Q: What does r2SCAN meta-GGA give for CsSr2TcO6 (space group I-4)?
A: The magnetization M is 0.00 Bohr magnetons per atom.

Q: What does r2SCAN meta-GGA give for rhombohedral Hf₂Ni₃Be₁₄ (space group R3m)?
A: The cell volume per atom is 9.6 Å^3/atom.